First-principles data

Calculations on NiAs-type CuSn with PBE yield a volumetric mass density of 7.825 g/cm^3, a mean distance to the closest neighbouring atom of 2.638 Å, a lattice constant a of 4.192 Å, a length of lattice vector c of 5.083 Å and a mean bond length between the Cu site and its 8 nearest neighbours of 2.686 Å. When it is measured, a = 4.198, c = 5.096 Å (NiAs type).
With PET-OMat-S (machine-learned potential), we obtain for CoCuAl2 in P4/mmm a bulk elastic modulus of 140 GPa.
With PBEsol, we obtain for a two-dimensional (2D) nanosheet of NbMoSe2Te2 a formation energy of -0.49 eV atom⁻¹.
Calculations on beta-Si3N4 (biaxial ε_∥ = +0.75%, (0001) plane) with PBE yield a m_h* (harmonic average over directions) of 1.084 m_e, an elastic strain energy of 1.911 meV per atom and an average of the two in-plane principal stresses (tension taken as positive) of 4.005 GPa.
Calculations on Cs2AgSbBr6 double perovskite in Fm-3m (biaxial ε_∥ = -3%, (001) plane) with AM05 yield a calculated E_gap of 0.54 eV. As measured, unstrained Cs2AgSbBr6 (double perovskite, Fm-3m) has a band gap of 1.64 eV (indirect).
Calculations on Ti2Ag in I4/mmm with CHGNet 0.3.0 (machine-learned potential) (remark: doubtful: it relaxed to a cell whose proportions differ from the given one's by over 8%; without LO-TO splitting) yield a top zone-centre optical mode of 202 cm-1.
With LDA, we obtain for Ge4SSe2Te in Pm (+1% uniaxial strain along [010], other dimensions held) a conduction-band effective mass of 0.22 m_e.
With PBEsol, we obtain for NaIO2Br2 in Cmcm a formation energy of -0.74 eV atom⁻¹.
Calculations on ordered In0.25Ga0.75N in P-6m2 with PET-OMat-S (machine-learned potential) yield a volume of 12.6 Å³ per atom.
With PBE, we obtain for GeSi5 in P3m1 a calculated E_gap of 0.57 eV.
Calculations on Hf4Ti4Si5 in Cmmm (+3% biaxial (001) strain at constant perpendicular cell length) with PBE yield an average DOS within approximately ±0.4 eV of the Fermi level of 0.949 states/eV per atom and an average of the two in-plane principal stresses (tension taken as positive) of 6.649 GPa.
Calculations on Pt6GeSi2 in P31m (biaxial ε_∥ = +1.5%, (0001) plane) with r2SCAN+rVV10 yield an average DOS within approximately ±0.2 eV of the Fermi level of 0.165 states/eV per atom, an elastic strain energy of 3.677 meV per atom and an average of the two in-plane principal stresses (tension taken as positive) of 2.590 GPa.